Computed values

Task: estimate the r2SCAN result for MnAsSe in P21/c.
Answer: saturation magnetic polarisation J_s 0.74 T and spin polarization at the Fermi level 100 %

Q: What does r²SCAN+rVV10 give for Au2CsNpSb2 in P-3m1, trigonal?
A: The saturation magnetic polarisation J_s is 0.26 T and the spin polarization at the Fermi level is 57 %.

Q: What does r²SCAN+U give for Ag2F6Mn in C2/m, monoclinic?
A: The saturation magnetic polarisation J_s is 0.29 T.

Task: estimate the r2SCAN result for Al3SnSr4 in Pmm2, orthorhombic.
Answer: saturation magnetic polarisation J_s 0.029 T and spin polarization at the Fermi level 0.0 %

Task: estimate the r2SCAN result for AuMnZn2 in F-43m, cubic.
Answer: saturation magnetic polarisation J_s 0.76 T and spin polarization at the Fermi level -25 %

Q: What does r2SCAN give for Pd6Pt3Cu in P21/m?
A: The saturation magnetic polarisation J_s is 0.16 T and the spin polarization at the Fermi level is -19 %.

Task: estimate the r2SCAN result for NaNp2S3 in Immm, orthorhombic.
Answer: saturation magnetic polarisation J_s 0.72 T and spin polarization at the Fermi level 49 %

Q: What does r²SCAN+U give for LiPuCl5 in C2/c?
A: The saturation magnetic polarisation J_s is 0.22 T.

Q: What does r²SCAN+rVV10 give for F5O2Pb in P-1, triclinic?
A: The saturation magnetic polarisation J_s is 0.097 T.

Q: What does r2SCAN give for ScRh8 in I4/mmm?
A: The saturation magnetic polarisation J_s is 0.13 T and the spin polarization at the Fermi level is -6 %.

Task: estimate the r2SCAN result for Al3PdZr2 in R-3m, rhombohedral.
Answer: saturation magnetic polarisation J_s 0.20 T and spin polarization at the Fermi level -8 %

Task: estimate the r2SCAN result for CoFe4Ni7 in P-1, triclinic.
Answer: saturation magnetic polarisation J_s 1.63 T and spin polarization at the Fermi level -55 %

Task: estimate the r2SCAN result for Al4CoFe2 in I4/mmm, tetragonal.
Answer: saturation magnetic polarisation J_s 0.27 T and spin polarization at the Fermi level -5 %

Task: estimate the r²SCAN+U+rVV10 result for RbCaTiBr6 in C2/c.
Answer: saturation magnetic polarisation J_s 0.037 T

Q: What does r²SCAN+rVV10 give for Ba8Cu2Rh in C2/m, monoclinic?
A: The saturation magnetic polarisation J_s is 0.019 T and the spin polarization at the Fermi level is 1 %.

Q: What does r2SCAN give for CoRh2 in P4/nmm, tetragonal?
A: The saturation magnetic polarisation J_s is 0.77 T and the spin polarization at the Fermi level is -25 %.

Task: estimate the r2SCAN result for Co9Fe2Y in P4/mbm, tetragonal.
Answer: saturation magnetic polarisation J_s 1.64 T and spin polarization at the Fermi level -69 %

Q: What does r²SCAN+rVV10 give for C12H36Cl2MoP4 in I-42m, tetragonal?
A: The saturation magnetic polarisation J_s is 0.044 T.

Q: What does r2SCAN give for Rh3Ru3V2 in Pmmm, orthorhombic?
A: The saturation magnetic polarisation J_s is 0.030 T and the spin polarization at the Fermi level is -2 %.

Q: What does r²SCAN+U give for AlF6InMn in P312, trigonal?
A: The saturation magnetic polarisation J_s is 0.40 T.

Task: estimate the r²SCAN+U result for MgO4V2 in P1, triclinic.
Answer: saturation magnetic polarisation J_s 0.16 T

Task: estimate the r2SCAN result for CInTiZr2 in P4/mmm, tetragonal.
Answer: saturation magnetic polarisation J_s 0.12 T and spin polarization at the Fermi level 0.0 %

Task: estimate the r2SCAN result for CuFeRh6 in P4/mmm, tetragonal.
Answer: saturation magnetic polarisation J_s 0.60 T and spin polarization at the Fermi level -20 %

Q: What does r2SCAN give for C2CrGa2Nb3 in P3m1, trigonal?
A: The saturation magnetic polarisation J_s is 0.24 T and the spin polarization at the Fermi level is 16 %.

Q: What does r²SCAN+U+rVV10 give for haydeeite (Cl2Cu3H6MgO6)?
A: The saturation magnetic polarisation J_s is 0.18 T.

Task: estimate the r2SCAN result for MnNiSe3Tl in P2_1/m, monoclinic.
Answer: saturation magnetic polarisation J_s 0.19 T and spin polarization at the Fermi level 69 %

Q: What does r²SCAN+U give for Br6CeInRb2 in P2_1/c, monoclinic?
A: The saturation magnetic polarisation J_s is 0.029 T.

Q: What does r²SCAN+U give for FeK3O8V2 in P-3m1, trigonal?
A: The saturation magnetic polarisation J_s is 0.29 T.

Task: estimate the r2SCAN result for Al9Mn3Y2 in Cmcm, orthorhombic.
Answer: saturation magnetic polarisation J_s 0.38 T and spin polarization at the Fermi level -79 %

Q: What does r2SCAN give for F6ReTl in R-3m, rhombohedral?
A: The saturation magnetic polarisation J_s is 0.17 T.

Task: estimate the r2SCAN result for FeNi2GaN in P4/mmm.
Answer: saturation magnetic polarisation J_s 0.48 T and spin polarization at the Fermi level 7 %

Q: What does r2SCAN give for V5WMn6 in Cmmm?
A: The saturation magnetic polarisation J_s is 0.16 T and the spin polarization at the Fermi level is 12 %.